Simulation summary

Task: estimate the HSE06 hybrid DFT result for the complex formed by a N-for-S substitution and a Nb-for-Mo substitution in 2H-MoS2 [No. 194] (2H polytype, lattice fixed to experiment, defect charge 0, point group Cs).
Answer: mean N–Mo distance (defect N to 2 Mo neighbours) 1.977 Å